First-principles data

According to r2SCAN, TaCdF7 (Cmcm) has a net spin moment of 0.0 μ_B/atom.